Calculated properties

r2SCAN+rVV10 gives a freestanding ZrO₂ membrane with (001) faces and 2 cation layers, derived from the polar oIII polymorph (Pca2_1) (2 adsorbed H₂O per face in a 27 Å² cell, negative face given 1 H⁺ taken from the positive face, polar direction c) (remark: not checked against measurements) an average cation–H₂O bond length for 1-fold coordinated H₂O on the negative polar surface of 2.29 Å and a mean q_Bader of H₂O bound to 1 cation (P− surface) of -0.02 e.
r2SCAN+rVV10 gives a vacuum-separated Hf₀.₅Zr₀.₅O₂ (100) slab containing 8 cation planes and constructed from the tetragonal structure (space group P42/nmc) (indexed using lattice parameters 3.6, 3.6 and 5.2 Å, alternating planes of hafnium and zirconium, uptake of 2 H₂O per 37 Å² cell on each face) (remark: not checked against measurements) an average metal–H₂O bond length of surface μ_1-H₂O of 2.31 Å and an average net charge from Bader analysis of surface H₂O coordinated to 1 metal center of 0.01 e.